Simulation summary

hybrid DFT (HSE06) gives a neutral La monovacancy (V_La) in LaPt3Sn in P4mm (supercell size: 30 atoms) a density of states within about 0.4 eV of the Fermi energy of 0.332 states/eV per atom.

DFT-LDA gives TiCu3Al2 in P63/mmc a density of states within about 0.4 eV of the Fermi energy of 0.465 states/eV per atom.